Simulation summary

interstitial O at the Σ9 (221)[1-10] symmetric tilt grain boundary in fluorite CoSi2 (1.27 nm² per solute atom) was studied in r²SCAN (remark: not checked against measurements), where its solute-induced change in the work of separation per solute atom in the Rice-Wang model, lowest-energy site on either fracture surface (negative = embrittling) equals -1.39 eV, its W_sep(segregated) − W_sep(clean), solute at the lowest-energy site on either fracture surface equals -0.18 J/m2 and its free-surface segregation energy ΔE_seg^FS in CoSi2, relative to the solute on an interstitial bulk site, for the most stable site on either fracture surface (negative = segregation favored) equals -2.57 eV.
Within r2SCAN+rVV10, polar orthorhombic (Pca21) Hf0.5Zr0.5O2 with Ti on 6.25% of the cation sites ((001) layer biaxially strained by 0%, one Hf15Zr15Ti2O64 quasirandom cell, no configurational averaging) is found to have a unit-cell volume per cation site of 33.21 Å^3, a mean displacement of the anions along the polar axis from the cubic fluorite positions of 0.283 Å and a σ∥ (mean in-plane stress, tensile positive) of 0.0 GPa.
A Zn atom (neighbours O at 1.94, 1.96, 2.01 and 2.03 Å; H at 1.80 Å; nearest metal Zn at 2.85 Å; 1.8 Å from the defect) at interstitial H (charge 0; as H on metal; nearest metals Zn at 1.8 Å, Zn at 1.8 Å, In at 2.1 Å, Zn at 2.9 Å and In at 3.5 Å) in amorphous 5:1:6 indium-gallium-zinc oxide was studied in HSE06 on r2SCAN geometries (remark: a learned potential made the glass; the structure isn't a minimum in HSE06; the isotropic part lacks core polarization; this form is never the stable one in HSE06), where its contact hyperfine coupling to the Zn-67 nucleus equals -48.3 MHz, its principal ⁶⁷Zn hyperfine coupling constant of smallest magnitude equals -37.4 MHz, its principal ⁶⁷Zn hyperfine coupling constant of intermediate magnitude equals -47.9 MHz and its largest-magnitude principal component of the zinc-67 hyperfine interaction equals -59.6 MHz.
Within rev-vdW-DF2, the band of the Ga-O stretch of OH bonded to Ga (mixed with the bend of OH bonded to two Zn; the lower in wavenumber of 2 such; one mode per cell) on amorphous InGaZnO4 with 6.9 OH per nm² (1.2 nm² cell) (remark: one small patch, and a learned potential made the glass) is found to have a d_avg of the bonds involved in the stretching mode of 1.840 Å.